Simulation summary

Formula & Symmetry & System & Method & ²⁷Al C$_Q$ [MHz] & Site spin magnetisation (Voronoi-cell integration) [electrons] \\
\hline
wurtzite AlN & P63mc & Ti on Al's site next to interstitial H, charge -2, spin 1, about Cs symmetry, nucleus: Al with 4 N at 1.83 to 1.91 Å, 3.23 Å from the atom with the most spin, mean of 2 alike & DD-PBE0 on HSE06 geometries & -5.28 & 0.005 \\